crystal; system; method; remark; C_Q(¹⁷O) [MHz]
amorphous InGaZnO4 of low density (4.75 g/cm³); "O atom (bonded to 1 In and 2 Zn; 3.31 Å from the defect) at an O vacancy (charge +2; the missing O was bonded to 1 In and 2 Zn; nearest metals In at 2.3 Å, Zn at 2.5 Å, Zn at 2.8 Å, Ga at 3.2 Å and Ga at 3.4 Å)"; LAK on r²SCAN geometries; "such values missed their lab check; a learned potential made the glass"; 4.39